| Compound | Space group | Case | experiment | Method | Remark | Result |
|---|---|---|---|---|---|---|
| Nb₂FeCo₃ | P6₃/mmc, hexagonal | - | - | PBEsol | - | formation energy -0.21 eV per atom |
| ZnGaAlSe₄ | I4̄, tetragonal | - | - | r²SCAN | - | mean electron effective mass 0.19 electron masses |
| ordered WS₀.₅Se₁.₅ | - | nanosheet | - | WC | doubtful | ionization potential 5.43 eV |
| hafnium diselenide (HfSe₂) | P6₃/mmc, hexagonal | - | - | rev-vdW-DF2 | - | volume 24.8 Å³ per atom |
| ordered W₀.₂₅Mo₀.₇₅O₃ | Pm, monoclinic | - | - | HSE06 | - | computed band gap 2.55 eV |
| Bi₂Te₂Se | R3m, rhombohedral | [11̄00] axis strained uniaxially by +1.6% | unstrained Bi2Te2Se (R-3m): band gap 0.29 eV (maximum of Bi2Te3-Bi2Se3 solid solutions, near this composition) | GLLB-SC | - | computed smallest direct gap 0.797 eV |
| anti-Ruddlesden-Popper Sr₄P₂O | I4/mmm, tetragonal | +3% (001) biaxial strain | - | HSE06@PBE | - | computed band gap 1.91 eV |
| K₂Sn₂Se₅ | C2/c, monoclinic | - | - | HSE06@PBE | - | computed smallest direct gap 1.709 eV |
| ordered Ga₀.₇₅Al₀.₂₅As | P4̄m2, tetragonal | +2% (001) biaxial strain | - | PBE | - | lowest optical phonon at the zone centre (negative if imaginary) 66.81 cm⁻¹ |
| AgRu | P6̄m2, hexagonal | - | - | PBEsol | - | lattice constant a 2.699 Å; lattice constant c 4.728 Å; density 11.63 g/cm³; mean distance to the nearest neighbour 2.699 Å |
| CaFe₂S₄ | I4₁/amd, tetragonal | at a pressure of 9 GPa | - | PBEsol | - | net magnetic moment 0.00 μB per atom |
| ordered TiSi₀.₆₂₅Ge₀.₃₇₅ | Pm, monoclinic | [010] axis strained uniaxially by +3% | - | LAK | - | density of states within about 0.4 eV of the Fermi level 0.603 states/eV per atom |
| Pt₃NiGe₂Si₂ | Pm, monoclinic | -4.5% (001) biaxial strain | - | SevenNet-l3i5 (machine-learned potential) | - | volume 14.9 Å³ per atom |
| RuCo₃Si₈ | Cmmm, orthorhombic | -1.5% (001) biaxial strain | - | PBEsol | - | density of states within about 0.4 eV of the Fermi level 0.385 states/eV per atom; mean in-plane stress, positive in tension -4.145 GPa |
| Sr₂ZrTiO₆ | I4/m, tetragonal | +0.75% (100) biaxial strain | - | PBEsol | - | volume 12.9 Å³ per atom |
| LaLu₅Al₂O₁₂ | Cm, monoclinic | - | - | PBEsol | - | mean electron effective mass 0.39 electron masses |